First-principles data

## MgNiGa$_{4}$ [No. 63]
r²SCAN, from the Fermi surface results
average plasma frequency: 5.95 eV

## Ti$_{2}$VMo$_{2}$ [No. 139]
DFT (r2SCAN) results
V/N: 15.6 A^3/atom

## TaNb$_{12}$In$_{3}$ [No. 202], spin-orbit: if heavy
the Boltzmann equation for a metal (r²SCAN, scaled by Ziman's formula, with PBEsol's spin-orbit correction) results
electrical resistivity due to phonon scattering at 77 K in the Ziman approximation, using r2SCAN with any correction for spin-orbit interaction: 26.37 uOhm cm

## Th5Rh2 [C2/c]
phonons alone in r²SCAN, at 300 K results
mean free path of conduction electrons at 300 K with the r2SCAN meta-GGA: 1.6 nm